## InGaZnO₄ (amorphous, low density, 5.53 g/cm³), In atom (bonded to 6 O; 3.68 Å from the defect) at an O vacancy holding two H (charge 0; as two H on metals; the missing O was bonded to 3 In and 1 Ga; nearest metals Ga at 1.9 Å, In at 2.3 Å, In at 2.4 Å, In at 2.8 Å and Zn at 3.3 Å)
LAK on r2SCAN geometries results
remark: such values missed their lab check, which had only other elements; a learned potential made the glass; includes a lasting rearrangement of the glass
indium-115 quadrupolar coupling C_Q: -202 MHz

## amorphous In-Ga-O with In:Ga = 1:1, In atom (bonded to 6 O; 3.92 Å from the defect) at interstitial H (charge -1; as a hydroxyl; nearest metals Ga at 2.3 Å, In at 2.6 Å, In at 2.7 Å, Ga at 2.7 Å and Ga at 2.7 Å)
HSE06 on r2SCAN geometries results
remark: such values missed their lab check, which had only other elements; a learned potential made the glass; metals trap two of the electrons, and in HSE06 such forms are almost never as stable as charge +1; includes a lasting rearrangement of the glass
indium-115 quadrupolar coupling C_Q: 134 MHz

## amorphous InGaZnO_x (In/Ga/Zn molar ratio 1/1/4), In atom (with a share of the trapped electrons; neighbours O at 2.07, 2.12, 2.30 and 2.40 Å; nearest metal In at 2.75 Å; 2.91 Å from the defect) at interstitial H (charge -1; as a hydroxyl; nearest metals Zn at 2.5 Å, In at 2.6 Å, Zn at 2.9 Å, In at 2.9 Å and Zn at 3.4 Å)
LAK on r2SCAN geometries results
remark: such values missed their lab check, which had only other elements; a learned potential made the glass; metals trap two of the electrons, and in HSE06 such forms are almost never as stable as charge +1; includes a lasting rearrangement of the glass
indium-115 quadrupolar coupling C_Q: -342 MHz
asymmetry parameter η of the electric field gradient tensor: 0.45

## amorphous InGaZnO_x (In/Ga/Zn molar ratio 1/1/2), In atom (bonded to 5 O; 2.39 Å from the defect) at interstitial H (charge -1; as a hydroxyl; nearest metals Zn at 2.2 Å, In at 2.4 Å, Zn at 2.4 Å, Zn at 2.7 Å and Zn at 3.0 Å)
HSE06 on r2SCAN geometries results
remark: such values missed their lab check, which had only other elements; a learned potential made the glass; it may ionize in a larger cell; metals trap two of the electrons, and in HSE06 such forms are almost never as stable as charge +1
indium-115 quadrupolar coupling C_Q: 88 MHz

## amorphous In-Zn-O with In:Zn = 5:1, In atom (bonded to 6 O; to 5 O without the defect; 3.52 Å from the defect) at interstitial H (charge -1; as a hydroxyl; nearest metals Zn at 2.3 Å, Zn at 2.6 Å, In at 2.7 Å, In at 2.7 Å and In at 3.0 Å)
LAK on r2SCAN geometries results
remark: such values missed their lab check, which had only other elements; a learned potential made the glass; it may ionize in a larger cell; metals trap two of the electrons, and in HSE06 such forms are almost never as stable as charge +1; includes a lasting rearrangement of the glass
indium-115 quadrupolar coupling C_Q: -222 MHz

## amorphous In-Zn-O with In:Zn = 1:1, In atom (bonded to 5 O at 2.06 to 2.24 Å), undefected host, quenched structure no. 7
r2SCAN with semicore states results
remark: such values missed their lab check, which had only other elements; a learned potential made the glass
indium-115 quadrupolar coupling C_Q: 264 MHz

## amorphous InGaZnO_x (In/Ga/Zn molar ratio 4/1/1), In atom (bonded to 6 O at 2.06 to 2.36 Å), undefected host, quenched structure no. 6
LAK on r2SCAN geometries results
remark: such values missed their lab check, which had only other elements; a learned potential made the glass
indium-115 quadrupolar coupling C_Q: 93 MHz

## amorphous InGaZnO_x (In/Ga/Zn molar ratio 1/2/1), In atom (bonded to 6 O; 3.38 Å from the defect) at an O vacancy (charge +2; the missing O was bonded to 1 In, 1 Ga and 1 Zn; nearest metals Ga at 1.9 Å, Zn at 2.1 Å, In at 3.0 Å, In at 3.1 Å and In at 3.4 Å)
DFT-r2SCAN results
remark: such values missed their lab check, which had only other elements; a learned potential made the glass; the structure isn't a minimum in HSE06; includes a lasting rearrangement of the glass
indium-115 quadrupolar coupling C_Q: 258 MHz
asymmetry parameter η of the electric field gradient tensor: 0.07

## amorphous In-Ga-Zn oxide (In:Ga:Zn = 3:1:1), In atom (neighbours O at 2.10, 2.19, 2.21 and 2.24 Å; H at 1.74 Å; nearest metal In at 3.33 Å; 1.74 Å from the defect) at an O vacancy holding two H (charge 0; as two H on metals; the missing O was bonded to 1 In and 2 Ga; nearest metals Ga at 2.0 Å, Ga at 2.2 Å, In at 2.7 Å, In at 3.4 Å and In at 3.6 Å)
HSE06 on r2SCAN geometries results
remark: such values missed their lab check, which had only other elements; a learned potential made the glass
indium-115 quadrupolar coupling C_Q: -240 MHz
asymmetry parameter η of the electric field gradient tensor: 0.82

## amorphous In-Zn-O with In:Zn = 1:3, In atom (bonded to 5 O; 3.31 Å from the defect) at an O vacancy holding one H (charge +1; as H on metal; the missing O was bonded to 1 In and 3 Zn; nearest metals In at 1.8 Å, Zn at 2.1 Å, Zn at 2.2 Å, Zn at 2.2 Å and In at 3.3 Å)
LAK on r2SCAN geometries results
remark: such values missed their lab check, which had only other elements; a learned potential made the glass
indium-115 quadrupolar coupling C_Q: 285 MHz

## In₂O₃ (amorphous), In atom (bonded to 5 O; to 4 O without the defect; 2.80 Å from the defect) at interstitial H (charge -1; as a hydroxyl; nearest metals In at 2.5 Å, In at 2.6 Å, In at 2.8 Å, In at 2.9 Å and In at 3.3 Å)
LAK on r2SCAN geometries results
remark: such values missed their lab check, which had only other elements; a learned potential made the glass; it may ionize in a larger cell; metals trap two of the electrons, and in HSE06 such forms are almost never as stable as charge +1
indium-115 quadrupolar coupling C_Q: -185 MHz

## amorphous In-Zn-O with In:Zn = 1:2, In atom (bonded to 6 O; 3.40 Å from the defect) at an O vacancy holding one H (charge -1; as H on metal; the missing O was bonded to 4 Zn; nearest metals Zn at 1.6 Å, Zn at 1.6 Å, Zn at 1.8 Å, Zn at 2.1 Å and Zn at 3.3 Å)
DFT-r2SCAN results
remark: such values missed their lab check, which had only other elements; a learned potential made the glass; it may ionize in a larger cell; metals trap two of the electrons, and in HSE06 such forms are almost never as stable as charge +1
indium-115 quadrupolar coupling C_Q: -62 MHz
asymmetry parameter η of the electric field gradient tensor: 0.35

## amorphous In-Ga-O with In:Ga = 2:1, In atom (with a share of the trapped electrons; neighbours O at 2.18, 2.24, 2.25 and 2.36 Å; nearest metal In at 3.08 Å; 1.6 Å from the defect) at an O vacancy holding one H (charge -1; as H on metal; the missing O was bonded to 2 In and 2 Ga; nearest metals In at 1.6 Å, In at 2.0 Å, Ga at 2.2 Å, Ga at 3.0 Å and Ga at 3.3 Å)
DFT-r2SCAN results
remark: such values missed their lab check, which had only other elements; a learned potential made the glass; it may ionize in a larger cell; metals trap two of the electrons, and in HSE06 such forms are almost never as stable as charge +1; includes a lasting rearrangement of the glass
indium-115 quadrupolar coupling C_Q: -145 MHz
asymmetry parameter η of the electric field gradient tensor: 0.59

## amorphous In-Ga-Zn oxide (In:Ga:Zn = 4:2:3), In atom (bonded to 5 O; 3.05 Å from the defect) at an O vacancy with one H 2.2 Å away (charge -1; as H on metal; the missing O was bonded to 1 In, 1 Ga and 2 Zn; the metals nearest to the vacant site are Zn at 1.4 Å, Ga at 1.5 Å, Zn at 2.0 Å, In at 2.4 Å and Zn at 3.4 Å)
DFT-r2SCAN results
remark: such values missed their lab check, which had only other elements; a learned potential made the glass; it may ionize in a larger cell; metals trap two of the electrons, and in HSE06 such forms are almost never as stable as charge +1
indium-115 quadrupolar coupling C_Q: -192 MHz
asymmetry parameter η of the electric field gradient tensor: 0.74

## amorphous In-Ga-Zn oxide (In:Ga:Zn = 5:1:6), In atom (bonded to 5 O; 2.49 Å from the defect) at an O vacancy holding one H (charge +1; as H on metal; the missing O was bonded to 2 In and 1 Ga; nearest metals Ga at 1.8 Å, In at 2.5 Å, In at 2.5 Å, Zn at 3.2 Å and In at 3.6 Å)
DFT-r2SCAN results
remark: such values missed their lab check, which had only other elements; a learned potential made the glass
indium-115 quadrupolar coupling C_Q: -273 MHz
asymmetry parameter η of the electric field gradient tensor: 0.25

## amorphous InGaZnO_x (In/Ga/Zn molar ratio 2/3/1), In atom (bonded to 6 O; 2.80 Å from the defect) at an O vacancy holding two H (charge +2; as one H on metal and a hydroxyl; the missing O was bonded to 1 In and 2 Ga; nearest metals Ga at 1.9 Å, In at 2.1 Å, Ga at 2.5 Å, In at 3.1 Å and Ga at 3.5 Å)
LAK on r2SCAN geometries results
remark: such values missed their lab check, which had only other elements; a learned potential made the glass
indium-115 quadrupolar coupling C_Q: -186 MHz

## amorphous In-Ga oxide (In:Ga = 1:5), In atom (bonded to 5 O at 2.04 to 2.19 Å), defect-free, quenched sample 5
r2SCAN with semicore states results
remark: such values missed their lab check, which had only other elements; a learned potential made the glass
indium-115 quadrupolar coupling C_Q: -177 MHz

## amorphous In-Zn-O with In:Zn = 2:1, In atom (bonded to 5 O and 1 H; to 4 O without the defect; 1.89 Å from the defect) at an O vacancy holding two H (charge 0; as two H on metals; the missing O was bonded to 2 In and 2 Zn; nearest metals Zn at 2.1 Å, In at 2.3 Å, In at 2.5 Å, In at 3.0 Å and Zn at 3.3 Å)
HSE06 on r2SCAN geometries results
remark: such values missed their lab check, which had only other elements; a learned potential made the glass; includes a lasting rearrangement of the glass
indium-115 quadrupolar coupling C_Q: -189 MHz

## amorphous In-Ga-O with In:Ga = 3:1, In atom (bonded to 5 O; to 6 O without the defect; 3.43 Å from the defect) at an O vacancy with one H 3.2 Å away (charge -1; as H on metal; the missing O was bonded to 4 In; the metals nearest to the vacant site are In at 1.8 Å, In at 1.8 Å, In at 2.4 Å, In at 3.8 Å and In at 3.8 Å)
DFT-r2SCAN results
remark: such values missed their lab check, which had only other elements; a learned potential made the glass; metals trap two of the electrons, and in HSE06 such forms are almost never as stable as charge +1
indium-115 quadrupolar coupling C_Q: 305 MHz
asymmetry parameter η of the electric field gradient tensor: 0.83

## amorphous InGaZnO_x (In/Ga/Zn molar ratio 5/1/3), In atom (bonded to 6 O; 3.67 Å from the defect) at an O vacancy (charge 0; the missing O was bonded to 1 In, 1 Ga and 1 Zn; nearest metals Ga at 1.4 Å, Zn at 1.6 Å, In at 2.1 Å, Zn at 3.3 Å and Zn at 3.4 Å)
LAK on r2SCAN geometries results
remark: such values missed their lab check, which had only other elements; a learned potential made the glass
indium-115 quadrupolar coupling C_Q: -136 MHz

## amorphous InGaZnO_x (In/Ga/Zn molar ratio 2/1/3), In atom (bonded to 6 O at 2.05 to 2.37 Å), undefected host, quenched structure no. 6
r2SCAN with semicore states results
remark: such values missed their lab check, which had only other elements; a learned potential made the glass
indium-115 quadrupolar coupling C_Q: 286 MHz

## amorphous In-Ga-O with In:Ga = 1:2, In atom (with a share of the trapped electrons; neighbours O at 2.08, 2.23, 2.41 and 2.45 Å; nearest metal Ga at 2.70 Å; 1.87 Å from the defect) at an O vacancy (charge 0; the missing O was bonded to 1 In and 2 Ga; nearest metals Ga at 1.5 Å, In at 1.9 Å, Ga at 2.4 Å, In at 3.2 Å and Ga at 3.6 Å)
DFT-r2SCAN results
remark: such values missed their lab check, which had only other elements; a learned potential made the glass
indium-115 quadrupolar coupling C_Q: -364 MHz
asymmetry parameter η of the electric field gradient tensor: 0.37

## amorphous InGaZnO_x (In/Ga/Zn molar ratio 10/1/1), In atom (bonded to 5 O; 3.18 Å from the defect) at interstitial H (charge -1; as a hydroxyl; nearest metals In at 2.5 Å, In at 2.7 Å, In at 2.8 Å, Ga at 2.8 Å and Ga at 2.9 Å)
DFT-r2SCAN results
remark: such values missed their lab check, which had only other elements; a learned potential made the glass; it may ionize in a larger cell; metals trap two of the electrons, and in HSE06 such forms are almost never as stable as charge +1
indium-115 quadrupolar coupling C_Q: -218 MHz
asymmetry parameter η of the electric field gradient tensor: 0.83

## amorphous InGaZnO_x (In/Ga/Zn molar ratio 3/1/2), In atom (bonded to 6 O; to 5 O without the defect; 3.86 Å from the defect) at an O vacancy (charge +2; the missing O was bonded to 1 In, 2 Ga and 1 Zn; nearest metals Zn at 2.2 Å, Ga at 2.3 Å, Ga at 2.4 Å, In at 2.5 Å and Zn at 3.4 Å)
LAK on r2SCAN geometries results
remark: such values missed their lab check, which had only other elements; a learned potential made the glass
indium-115 quadrupolar coupling C_Q: -205 MHz